Simulation summary

Cl3 Cs2 I3 Tl2 (#160), +1% isotropic strain within the (0001) plane by HSE06@PBE → calculated band gap 1.2 eV
PtNiGeSi (P21/m) by PBEsol → ΔE<sub>f</sub> -0.6 eV atom⁻¹
potassium lanthanum zirconium oxide (KLaZr<sub>2</sub>O<sub>6</sub>) (#38) by HSE06@PBE → calculated minimum direct energy gap 5.604 eV
Cd3 Pb3 Se2 Te4 (#156) by PBE+D3(BJ) → electron effective mass m* 0.34 mₑ
Hg1 Mg2 Pt2 Si2 Tl1 (#156), +2.4% isotropic strain within the (0001) plane by PBE → lattice constant a 4.306 Å, c lattice constant 21.25 Å, mass per unit volume 8.756 g/cm³, average nearest-neighbor distance ⟨d<sub>NN</sub>⟩ 2.709 Å, minimum first-shell distance around Tl 3.199 Å, maximum first-shell Tl–neighbour separation r<sub>max</sub> 3.793 Å
Mo1 Se2 Te2 W1 (#156), +1% isotropic strain within the (0001) plane by rev-vdW-DF2 → lattice constant a 3.453 Å, c lattice constant 13.53 Å, mass per unit volume 8.241 g/cm³, average nearest-neighbor distance ⟨d<sub>NN</sub>⟩ 2.620 Å, minimum first-shell distance around Se 2.564 Å, maximum first-shell Se–neighbour separation r<sub>max</sub> 2.569 Å
NaGaSeTe (P4mm) by LDA → mean atomic volume 23 Å^3/atom
stannite Ag<sub>2</sub>CdSnSe<sub>4</sub> by PBEsol → m.p. 657.3 K [measured: Ag2CdSnSe4 (orthorhombic, Cmc21): melting point = 635 °C (incongruent)]
N1 Si1 W1 Zr1 (#160), at 10 gigapascals by LDA → volume strain ε<sub>V</sub> -4.195 %
Ge2 Hf1 O6 Zr1 (#160) by GW (G0W0 from PBE) → calculated band gap 4.8 eV
Ge1 O8 Si3 (#10), (001) biaxial strain, ε<sub>∥</sub> = +2%, ε<sub>⊥</sub> = 0 by rigid-ion Morse (force field) → strain-induced change in total energy 15.28 meV atom⁻¹, average in-plane normal stress (+ tensile, − compressive) 13.65 GPa
WMoO6, sheet by HSE03 (remark: doubtful) → electron affinity (EA) 7.9 eV
barium molybdenum manganese oxide (Ba<sub>3</sub>Mo<sub>2</sub>MnO<sub>9</sub>) (#194) by PBE+U → mean atomic volume 14 Å^3/atom
Ge1 O4 Si1 (#14), -1.5% strain applied along the [001] axis by PET-OMAD-S (machine-learned potential) → mean atomic volume 9 Å^3/atom
Al1 As1 Ga1 Sb1 (#160) by PBE → calculated minimum direct energy gap 0.237 eV
ScRuFe2O6 (R3) by LDA (remark: doubtful) → magnetization M 0.1 μB per atom
Mg2MnSe3 (C2/m), +1% biaxial strain in the (100) plane by LDA → largest local magnetic moment (spin contribution) 4.589 Bohr magnetons
indium gallium arsenide (In<sub>5</sub>GaAs<sub>6</sub>) (#115), at 1 gigapascals by PBEsol0 → calculated band gap 1.2 eV
barium cadmium oxide (Ba<sub>2</sub>CdO<sub>3</sub>) (#15) by PBEsol → calculated minimum direct energy gap 2.096 eV
calcium ruthenium hafnium oxide (CaRu<sub>2</sub>HfO<sub>6</sub>) (#155) by PBE → near-Fermi-level density of states (DOS, window half-width ≈ 0.2 eV) 0.502 states/eV per atom, spin polarisation in the vicinity of the Fermi level -65.36 %, largest local magnetic moment (spin contribution) 0.745 Bohr magnetons
Bi4 S3 Se3, free-standing 2D crystal by PBE → IP 5.8 eV
Se1 Te1 (#154), (0001) biaxial strain, ε<sub>∥</sub> = +1.6%, ε<sub>⊥</sub> = 0 by PET-OMat-S+D3(BJ) (machine-learned potential) → lowest q = 0 optical phonon frequency ν<sub>opt</sub> (minus sign if imaginary) 39.57 cm^-1
strontium calcium titanium oxide (Sr<sub>2</sub>CaTi<sub>2</sub>O<sub>7</sub>) (#107), +0.75% isotropic strain within the (100) plane by PBE → electron effective mass m* 0.62 mₑ
AlWMo2 (P2/m) by PBE → calculated band gap 0.0 eV